Calculated properties

According to DFT-r2SCAN, a (110) slab of MoSi2-type Ti₂Pd (space group I4/mmm) has a surface energy of 2.12 J/m2. According to r²SCAN+rVV10, the (011) surface of Yb3SiO (space group Pnma) has a surface energy of 1.36 J/m2.